At the r2SCAN meta-GGA level, ZnThO3 (space group Pnma, orthorhombic) shows a volume per atom of 12.5 A^3/atom.
At the r2SCAN+rVV10 level, YRu3P4 (space group P-1, triclinic) shows a formation energy of -0.77 eV atom⁻¹.
According to r2SCAN meta-GGA, L10 CoPt (space group P4/mmm) has a magnetization μ_0M (r2SCAN) of 1.07 T, a self-consistent r2SCAN anisotropy field of 9.4 T, a self-consistent r2SCAN energy-product limit of 227 kJ/m³ and a κ (magnetic hardness, r2SCAN, self-consistent) of 2.10.
At the r2SCAN meta-GGA level, Nb3In6Si (space group P-421m) (remark: the magnetic order is undecided) shows a max. atomic moment of 0.06 μ_B, a μ_0M of 0.00 T, an absolute DOS spin polarization at E_F of 2 % and a ferromagnetic stabilization energy relative to the lowest competing magnetic order of 0.0 meV per magnetic atom.
According to PET-MAD, harmonic, on a structure that the potential relaxed and DFT didn't, Mg3ScN3 (space group P63/mmc) has a MLIP-predicted lowest ω_opt(Γ) (< 0 if imaginary) of 91 cm-1, an ω_max(Γ) (MLIP, no LO-TO splitting) of 724 cm-1, a minimum phonon frequency over cell-doubling q-points with a machine-learned interatomic potential (negative values denote imaginary frequencies) of 54 cm-1, a largest imaginary phonon frequency from a machine-learning potential (given as negative, 0 if none) of 0 cm-1, a MLIP maximum phonon frequency of 754 cm-1 and an average phonon frequency from a machine-learning interatomic potential of 379 cm-1.
When U3Si (I4/mcm) is measured, the density is 15.6 g/cm³. According to r2SCAN meta-GGA, U3Si (triuranium silicide) (space group Immm, orthorhombic) (no spin) has a ρ_calc of 16.49 g/cm³, a cohesive energy E_c of 5.43 eV atom⁻¹ and a total density of states (TDOS) at E_F of 2.272 per eV per atom.
According to r2SCAN meta-GGA, Ga7C (space group P-1, triclinic) has a ρ_calc of 5.57 g/cm³, an energy relative to competing phases of 39 meV/atom, a cohesive energy E_c of 3.40 eV atom⁻¹ and a total density of states (TDOS) at E_F of 0.16 per eV per atom.
According to r2SCAN+rVV10, YReNSeF2 (space group P-1) has a volume per atom of 17.0 A^3/atom.